Computed values

Ni3BeZn2 (P4/mmm) was studied in r2SCAN, harmonic, where its highest phonon at Γ without the LO shift by r2SCAN equals 495 cm⁻¹ and its mean phonon frequency by r2SCAN equals 236 cm⁻¹.